Within r2SCAN, K3Ir2O6 (R-3) is found to have an electron effective mass of 3.00 m0.
tetragonal ErNi10Si2 (P4/nmm, No. 129) was studied in r2SCAN, where its product of resistivity and electron mean free path along the least favourable axis equals 16.9 ×10⁻¹⁶ Ω m² and its current spin polarization equals 27 %.